Computed values

WNb3S7Te in Pm; v2-sregTM; density of states within about 0.4 eV of the Fermi level 0.581 states/eV per atom